Computed values

Q: What does DFT (r2SCAN) give for NbW2VSi5 (space group #8)?
A: The volume is 14 Å³/atom.

Q: What does DFT-PBEsol give for CdZnNb2S7 (space group #5)?
A: The lattice constant a is 7.464 Å, the lattice constant b is 10.78 Å, the lattice constant c is 6.410 Å, the density is 3.826 g/cm³, the mean distance to the nearest neighbour is 2.289 Å and the β of the conventional cell is 98.33 °.

Task: estimate the PBE+U result for TlFeHfF7 (space group #63).
Answer: volume 15 Å³/atom

Q: What does PET-OMat-S (machine-learned potential) give for Ga4PSb3 (space group #38)?
A: The energy of formation is -0.2 eV/atom.